formula	symmetry	system	theory	remark	result
SiC (polytype 4H, P63mc) with 7.6×10²⁰ cm⁻³ of Tl impurities at 1.56% occupancy of the C sublattice	-	periodic neutral impurity centers of 3m symmetry, hexagonal site with a first shell of 4 Si, pristine r2SCAN lattice vectors, non-SOC calculation	HSE06 on r²SCAN geometries	not checked against measurements; another form is close in energy, and other methods may prefer it	Tl character at the bottom of the conduction band 2.6 %; CBM spin splitting (minority − majority) 0.010 eV
O diffusion in bulk bcc Mo	-	-	r²SCAN	this method missed its lab check; the path in the bulk is nearly flat, and its top is unsure	E_mig (interstitial O) 0.02 eV
Y2O3 (bulk)	Ia-3	etch reaction 1/2 Y2O3(s) + 3 HCl(g) + THF(g) → YCl3(THF)(g) + 1.5 H2O(g)	rev-vdW-DF2//r²SCAN+rVV10	only r2SCAN+rVV10 has a lab check's verdict	overall energy of reaction per atom etched -0.34 eV
zinc-blende ZnS	F-43m	interstitial Ru	r²SCAN with HSE06 band edges	a lower state may be missing; less sure for a partly filled d or f shell; the host's gap may be too narrow	trap level E_t − E_v (2+/1+) 1.32 eV; trap depth E_c − E_t (2+/1+) 2.06 eV; trap level E_t − E_v (1+/0) 2.09 eV; trap depth E_c − E_t (1+/0) 1.29 eV
C	Fd-3m	S on C's site, net spin 1 μB at charge +1 and 0 μB at charge 0	HISS	other motions may carry the capture; such barriers missed their lab check, and real ones can be far lower	Marcus barrier for electron capture in charge state +1 0.47 eV
beta-gallium sesquioxide	#12	Pt substituting for Ga (Pt_Ga), charge 0, spin 1/2, on the Ga site with 6 O at a mean 2.00 Å, about C1 symmetry, nucleus: O with 3 Ga at 1.89 to 2.11 Å and 1 Pt at 2.06 Å, 2.06 Å from the atom with the most spin	HSE06	-	atomic p spin population ρ_p (PAW sphere) 0.010 electrons
Sb substituting for Si at the coincidence interface of C54 TiSi2(001) with two sheets of graphene	-	most stable site, one solute atom per 0.59 nm², matched at 1:4 surface cells, rotated by 0.1°, graphene strained by -2.8% and -3.4%, with a the shortest axis and c the longest	r²SCAN+rVV10	an idealized interface, with no sites tried inside the graphene	d_min(Sb-Ti) at the Sb solute 2.70 Å; d_min(Sb-Si) at the Sb solute 2.74 Å; d_min(Sb-C) at the Sb solute 3.29 Å; Bader charge of the Sb solute -0.42 e; Hirshfeld magnetic moment on the Sb solute atom 0.00 Bohr magnetons; Sb solute Voronoi volume 20.6 Å^3
an O vacancy near the interface of amorphous La2O3 on amorphous SiO2	-	6.1 Å into the amorphous La2O3 from interface 1, at a site bonded to 4 La, Fermi level at the VBM of amorphous La2O3, against O2 molecules	r²SCAN	one site in one model; includes a wider rearrangement of the stack; not converged with the cell's size; not checked against measurements	E^f (q = +1) 2.94 eV
alpha-quartz silicon(IV) oxide	-	Mg–Na complex (Mg_Si–Na_i), global-minimum configuration found for each charge state	HSE06	not checked against measurements	relaxation volume in charge state -1 with the Fermi level at the valence band maximum 34.8 Å^3; relaxation volume ΔV_rel of the -1 charge state, Fermi energy at the conduction band edge 18.0 Å^3; dΔE_f/dε for (001) in-plane biaxial strain (positive in tension), q = -1, ε_F = 0 at the VBM -170 meV/%; strain sensitivity of the defect formation energy under [100] uniaxial tensile stress, signed minimum over orientations (q = -1, Fermi level at VBM) -129 meV/%; maximum strain derivative of the defect formation energy over orientations, uniaxial tension along [100], charge state -1, Fermi level at the VBM -43 meV/%
aluminium nitride (AlN)	-	Li–H complex (Li_Al–H_i), charge 0, spin 1/2, about Cs symmetry, nucleus: Al with 4 N at 1.87 to 1.89 Å, 1.89 Å from the atom with the most spin, mean of 2 alike	HSE06	-	²⁷Al nuclear quadrupole coupling constant (NQCC) 3.92 MHz; asymmetry parameter η 0.89; net unpaired spin inside the atomic Voronoi polyhedron -0.002 electrons; s-orbital spin population in the atom's PAW sphere -0.003 electrons; atomic p spin population ρ_p (PAW sphere) -0.005 electrons; integrated d spin density inside the atomic PAW sphere 0.004 electrons
α-Al2O3	R-3c	C on Al's site next to Ga on Al's site, charge +3, C1 symmetry, local vibrational mode: the 2nd highest of 3	RPBE at r²SCAN's lattice	its lab check passed, but had no case like this	mode frequency (harmonic) 1359 1/cm
otherwise hydrogen-saturated 2×1 silicon (001) surface	-	band of the rock of SiH3 bonded to Si (2 modes per cell) at the reacting site after the step Si2H6(g) → SiH3* + SiH3* (at the two atoms of one dimer (bare Si and bare C)), supercell cross-section 2.4 nm²	r²SCAN+rVV10	the product may have lower forms	intensity-weighted band center in the harmonic approximation 510 1/cm; harmonic frequency of the deuterated isotopologue (D replacing H) 399 1/cm
O vacancy with added H near the interface of monoclinic HfO2(001) on amorphous SiO2	-	at a depth of 0.7 Å in monoclinic HfO2 from interface 1	HISS	one site in one model; the defect moves or rebonds away from this site; the passivant doesn't stay bonded at the defect; includes a wider rearrangement of the stack; its depth differs with its charge; not checked against measurements	passivation reaction energy (negative if exothermic) exchanging atoms with H2 molecules (Fermi level at mid-gap of monoclinic HfO2) -0.53 eV
an O vacancy near the interface of GeO2 on Ge(001)	-	1.9 Å into the amorphous GeO2 from interface 1, total charge 0, reaction: Ge-Ge + H2O → Ge-OH + H-Ge	r²SCAN	one path at one site in one model; may include a change elsewhere in the stack; the products have a lower arrangement; only H's modes are counted, with one too many at the saddle; not checked against measurements	zero-point energy correction to the forward activation energy, with hydrogen -0.067 eV; zero-point correction to the forward migration or reaction barrier for ²H -0.048 eV; zero-point shift of the backward barrier, protium 0.042 eV; ZPE correction to the reverse activation energy (D) 0.030 eV; zero-point energy correction to the reaction energy, with hydrogen -0.109 eV; ΔZPE of reaction for D -0.077 eV
germanium (Ge)	-	C–H complex (C_Ge–H_i), at the measured lattice, charge 0, spin 1/2, about C3v symmetry, nucleus: Ge with 4 Ge at 2.44 to 2.45 Å, 5.98 Å from the atom with the most spin, mean of 3 alike	PBEsol on HSE06 geometries	the isotropic part lacks core polarization	a_iso(⁷³Ge) -12.8 MHz; uniaxial part (A∥ − A_iso)/2 of the Ge-73 hyperfine tensor -1.06 MHz
wurtzite GaN with Be on 4.17% of the cation sites and Si on 4.17% of the cation sites	-	stress-free, one quasi-random Ga44Be2Si2N48 cell	r²SCAN+rVV10	not checked against measurements	c-axis longitudinal speed of sound under open-circuit conditions 8.33 km/s
Ir(EtCp)(CO)2 adsorbed on Ir(111) precovered with 7.4 O per nm²	-	cell cross-section 1.61 nm^2	rev-vdW-DF2	this method missed its lab check on clean surfaces; an adsorbate's ring lies on the surface, and has nearly left its metal	adsorption energy relative to that on the clean surface (positive = destabilized) 1.62 eV
carbon substituting for oxygen together with added hydrogen near the amorphous Al2O3/amorphous In3GaZn2O8 interface	-	a-In3GaZn2O8 side of interface 1, d = 5.3 Å	HISS	one site in one model; one charge is only metastable; the passivant doesn't stay bonded at the defect; includes a wider rearrangement of the stack; an unsure charge correction; its depth differs with its charge; the same calculation in HSE06 missed its lab check	Fermi level above the amorphous In3GaZn2O8 VBM at which charge states +5 and +4 have equal formation energy 7.54 eV
SiHMe3 adsorbed on bare Cu2O(111)	-	coverage 0.81 per nm², reacted: split into SiC3H9 (on O) and OH (with O from the surface, unbound), 1 Si-H bond opened	rev-vdW-DF2//r²SCAN+rVV10	not checked against measurements; other products may be lower	energy of reactive adsorption from the gas phase, negative for exothermic adsorption -2.16 eV
GaF3(01-12) with one added GaF3 unit	-	ligand transfer F* + Si(CH3)4 → CH3* + SiF(CH3)3, which hands CH3 to the added Ga atom (originally bonded to 6 F), 2.01 nm² cell	r²SCAN+rVV10	not checked against measurements; a surface atom is also pulled from its site; the product has a lower form	overall reaction energy, separated reactants to separated products -0.69 eV; energy change on desorption of the gaseous product 1.43 eV
molybdenum hemicarbide (Mo2C)	#60	Fe in an interstitial position (Fe_i)	optB86b-vdW on r²SCAN geometries	not checked against measurements	Fe defect formation energy (reference: elemental bulk Fe) 3.52 eV
niobium trialuminide (NbAl3)	#139	Rh substituting for Al (Rh_Al), most stable of the symmetry-inequivalent sites	PBEsol on r²SCAN geometries	not checked against measurements	solution energy of Rh relative to bulk Rh and bulk Al 0.02 eV
amorphous mixed oxide of indium, gallium and zinc in the atomic proportions 5:1:6	-	O atom (neighbours In at 2.06 Å (which has 6 O), In at 2.08 Å (5 O), In at 2.14 Å (6 O); 3.62 Å from the defect) at an O vacancy (charge 0; the missing O was bonded to 4 Zn; nearest metals Zn at 1.5 Å, Zn at 1.6 Å, Zn at 1.7 Å, Zn at 2.9 Å and Zn at 3.2 Å)	r²SCAN with a full core hole	such values missed their lab check; a learned potential made the glass	O K-edge XANES onset shift (same atom, with defect minus without) -0.41 eV; O K-edge NEXAFS centroid shift referenced to the same atom without the defect 0.13 eV
Ga-Zn-O in the amorphous phase (Ga:Zn at. ratio 1:5)	-	O atom (bonded to 4 Zn; 3.80 Å from the defect) at an O vacancy holding one H (charge -1; as H on metal; the missing O was bonded to 5 Zn; nearest metals Zn at 2.0 Å, Zn at 2.0 Å, Zn at 2.2 Å, Zn at 2.4 Å and Zn at 2.5 Å)	LAK on r²SCAN geometries	such values missed their lab check; a learned potential made the glass; it may ionize in a larger cell; metals trap two of the electrons, and in HSE06 such forms are almost never as stable as charge +1	¹⁷O quadrupole coupling C_Q (eQV_zz/h) -2.64 MHz